Computed values

With r2SCAN+rVV10, we obtain for HoTe2O5Cl in P-1 an elastic constant (C11) of 130 GPa, an elastic constant (C12) of 31.6 GPa, an elastic constant (C13) of 15.0 GPa, an elastic constant (C22) of 106 GPa, an elastic constant (C23) of 16.5 GPa and an elastic constant (C33) of 41.5 GPa.
Calculations on Cr5Se8 in C2/m with DFT-r2SCAN yield an elastic constant (C11) of 78.2 GPa, an elastic constant (C12) of 24.9 GPa, an elastic constant (C13) of 24.4 GPa, an elastic constant (C22) of 104 GPa, an elastic constant (C23) of 26.2 GPa and an elastic constant (C33) of 57.2 GPa.